DFT results

crystal & symmetry & case & method & remark & result \\
\hline
monoclinic hafnium oxide & - & defect pair of tantalum replacing hafnium and tin replacing hafnium, N↑ − N↓ equivalent to 0 μB at q = -1 and 1 μB at q = -2, higher-lying local minimum at q = -1 & DD-r²SCAN & such values missed their lab check & vertical emission energy for radiative electron capture at charge state -1 0.33 eV; E$_{opt}$ (vertical), electron photoionization to the conduction band from charge -2 2.17 eV \\
vacuum-separated ZrO$_2$ (110) slab containing 6 cation planes and constructed from the tetragonal structure (space group P42/nmc) & - & H$_2$O adsorbed on both surfaces at 1 per 26 Å² each, indexed to lattice parameters 3.6, 3.6 and 5.2 Å & one-shot HSE06 on r²SCAN+rVV10 orbitals and geometries & the same calculation in r2SCAN+rVV10 missed its lab check; the bare film is only metastable; it may have no barrier to the lower form; only metastable & E$_{ads}$ per H$_2$O on the clean slab (negative if exothermic) -1.651 eV \\
zinc-blende GaAs & F-43m & Mg on Ga's site next to interstitial Li, charge 0, C2v symmetry, local vibrational mode: the 2nd highest of 6 & r²SCAN & - & vibrational frequency in the harmonic approximation 387 cm-1; harmonic wavenumber for a supercell of 64 lattice sites with single-k-point sampling 374 cm-1; harmonic wavenumber ν̃ of the ⁶Li-labeled defect (⁶Li replacing ⁷Li) 414 cm-1; vibrational frequency in the harmonic approximation with magnesium-26 rather than magnesium-24 in the defect center 387 cm-1 \\
Rh(C2H4)2Cp adsorbed on Rh(211) precovered with 7.9 NH per nm² & - & lateral cell area: 1.78 nm² & optB88-vdW//rev-vdW-DF2 & the same calculation in rev-vdW-DF2 missed its lab check on clean surfaces & formation energy (against Rh(C2H4)2Cp(g)) -1.04 eV \\